First-principles data

We ran r2SCAN+D3(BJ)-ATM+SOC on Hf2ZrRuN4 in P-6m2 and found that its DOS near E_F (about ±0.2 eV) is 0.514 states/eV per atom. When ordered In₁.₅Al₀.₅Se₃ in R3 ((0001) plane strained biaxially by +0.75%) is calculated with r2SCAN-L, the DOS near E_F (about ±0.2 eV) is 0.087 states/eV per atom. When BaIr in P6₃/mmc is calculated with PBEsol, the DOS near E_F (about ±0.2 eV) is 0.458 states/eV per atom, the average Fermi velocity is 6.657 10⁵ m/s, the free-carrier plasma energy averaged over all directions is 5.022 eV, the ab-plane unscreened plasma frequency is 1.873 eV, the Drude plasma energy ħω_p along the c axis is 8.285 eV and the ρ × λ (directional average) is 17.95 10⁻¹⁶ Ω m². When Mg₂NiPd in Fm3̄m is calculated with PBEsol, the DOS near E_F (about ±0.2 eV) is 0.520 states/eV per atom and the average Fermi velocity is 5.777 10⁵ m/s. When Au₃AsTe₄ in I4̄2m is calculated with r2SCAN+D4, the DOS near E_F (about ±0.2 eV) is 0.392 states/eV per atom. When vanadium monoboride in I4₁/amd is calculated with rSCAN, the DOS near E_F (about ±0.2 eV) is 0.329 states/eV per atom and the energy relative to the Cmcm phase is 10.97 meV/atom. We ran PBEsol on ZrAgGa₂ in P4/mmm ((001) plane strained biaxially by +3%) and found that its DOS near E_F (about ±0.2 eV) is 0.369 states/eV per atom, its average Fermi velocity is 6.422 10⁵ m/s and its ⟨σ_∥⟩ (tension positive) is 4.434 GPa. We ran PBEsol on BaPt₂In in R3̄m and found that its DOS near E_F (about ±0.2 eV) is 0.410 states/eV per atom, its average Fermi velocity is 5.589 10⁵ m/s, its Voigt–Reuss–Hill shear modulus is 27.58 GPa, its aggregate Young's modulus Y (VRH) is 72.15 GPa, its C11 is 140.9 GPa and its C12 is 68.50 GPa. When alpha-VIr in Cmmm (-1% uniaxial strain along [100]) is calculated with WC (remark: doubtful: the average over energy may be far from the value at the Fermi level itself, and can even change the other way), the DOS near E_F (about ±0.2 eV) is 0.636 states/eV per atom. We ran WC on WTiCN in R3m (at 7.5 GPa) and found that its DOS near E_F (about ±0.2 eV) is 0.332 states/eV per atom and its average Fermi velocity is 6.307 10⁵ m/s. We ran rVV10 on Zr2S2SeTe in P3m1 (on the lattice of Pt2S2SeTe) and found that its DOS near E_F (about ±0.2 eV) is 0.227 states/eV per atom. We ran PBEsol on CuGaTe2 in R-3m and found that its DOS near E_F (about ±0.2 eV) is 0.576 states/eV per atom, its average Fermi velocity is 7.468 10⁵ m/s, its free-carrier plasma energy averaged over all directions is 6.680 eV, its ab-plane unscreened plasma frequency is 6.604 eV, its Drude plasma energy ħω_p along the c axis is 6.830 eV and its ρ × λ (directional average) is 9.395 10⁻¹⁶ Ω m². When Ta5Cr in C2/m (+1% uniaxial strain along [001]) is calculated with PBEsol, the DOS near E_F (about ±0.2 eV) is 1.210 states/eV per atom, the E_strain is 0.965 meV/atom and the tension-positive uniaxial stress is 1.815 GPa. We ran HSE06 on Hf₃CuZn₂ in P4/mmm and found that its DOS near E_F (about ±0.2 eV) is 0.646 states/eV per atom, its Voigt–Reuss–Hill shear modulus is 46.29 GPa, its aggregate Young's modulus Y (VRH) is 123.2 GPa, its C11 is 152.3 GPa, its C12 is 102.8 GPa and its C13 is 108.8 GPa. We ran optPBE-vdW on HfMoS₃Te in P3m1 ((0001) plane strained biaxially by -0.8%) and found that its DOS near E_F (about ±0.2 eV) is 0.322 states/eV per atom, its E_strain is 1.913 meV/atom and its ⟨σ_∥⟩ (tension positive) is -1.582 GPa. When Sn₃Sb₂ in P3̄m1 is calculated with r2SCAN, the DOS near E_F (about ±0.2 eV) is 0.465 states/eV per atom, the free-carrier plasma energy averaged over all directions is 6.638 eV, the ab-plane unscreened plasma frequency is 7.180 eV, the Drude plasma energy ħω_p along the c axis is 5.391 eV, the ρ × λ (directional average) is 11.94 10⁻¹⁶ Ω m² and the ab-plane ρ × λ is 10.49 10⁻¹⁶ Ω m². When mercury telluride in P6₃/mmc (constrained to the PbTe lattice) is calculated with PBEsol, the DOS near E_F (about ±0.2 eV) is 0.607 states/eV per atom and the average Fermi velocity is 4.930 10⁵ m/s. We ran MS0 on ZrWMo₂ in Fm3̄m and found that its DOS near E_F (about ±0.2 eV) is 0.732 states/eV per atom and its average Fermi velocity is 6.653 10⁵ m/s. We ran HSE06 on BaPdInGa in R3m and found that its DOS near E_F (about ±0.2 eV) is 0.629 states/eV per atom, its average Fermi velocity is 4.961 10⁵ m/s, its Voigt–Reuss–Hill shear modulus is 20.67 GPa, its aggregate Young's modulus Y (VRH) is 54.24 GPa, its C11 is 89.17 GPa and its C12 is 42.88 GPa. We ran MS1 on Sc₂VZn in P4/mmm (constrained to the Sc₂NbZn lattice) and found that its DOS near E_F (about ±0.2 eV) is 0.972 states/eV per atom. We ran r2SCAN on MnCoPtNi in Pmmm (+1.5% biaxial (001) strain at constant perpendicular cell length) and found that its DOS near E_F (about ±0.2 eV) is 0.511 states/eV per atom, its average Fermi velocity is 5.129 10⁵ m/s, its spin polarisation near the Fermi level is -34.01 %, its largest atomic spin magnetic moment is 3.908 μ_B, its E_strain is 6.409 meV/atom and its ⟨σ_∥⟩ (tension positive) is 5.230 GPa. We ran PBEsol+SOC on BaCrNiAs₂ in I4̄m2 ((100) plane strained biaxially by +3.6%) and found that its DOS near E_F (about ±0.2 eV) is 0.538 states/eV per atom, its largest atomic spin magnetic moment is 2.446 μ_B and its maximum magnitude of the site-projected orbital moment is 0.043 μ_B. We ran HSE06 on V₃C in Cmcm and found that its DOS near E_F (about ±0.2 eV) is 0.332 states/eV per atom. When Ti3Pt in Pm-3n (+3% shear strain between [001] and [110]) is calculated with PBEsol, the DOS near E_F (about ±0.2 eV) is 1.206 states/eV per atom, the E_strain is 2.301 meV/atom and the tangential stress is 1.702 GPa.